- hydrolysis of the Si–Ge bond in the SiGe cluster model SiH2(OH)-Ge(SiH3)3 by H2O in aqueous solution, 3 additional explicit water molecules, pure water, associative mechanism: PBE0-D3(BJ)/SMD//B3LYP-D4 (remark: this method missed its lab check; the vibrations don't confirm a saddle) activation free energy from the separated reactants to the first transition state (Si–O bond formation) at 25 °C 50.0 kJ/mol
- hexagonal close-packed ruthenium, hydrogen interstitial migration, path: the lowest for long-range travel along one line: RPBE (remark: the same calculation in PBEsol missed its lab check) lowest principal component of the activation elastic dipole tensor, transition state minus the orientation average of the ground state (positive if the crystal expands) -0.8 eV, intermediate principal value of the saddle-point elastic dipole tensor relative to the orientation-averaged ground state (positive = expansive) 3.3 eV, largest principal value of the saddle-point elastic dipole tensor relative to the orientationally averaged ground-state dipole tensor (positive for lattice expansion) 3.3 eV